DFT results

Formula, Space group, Functional, ρλ along the worst axis [×10⁻¹⁶ Ω m²]
barium ruthenium gold nitride (Ba2RuAuN), P4/mmm, r2SCAN+rVV10, 40.5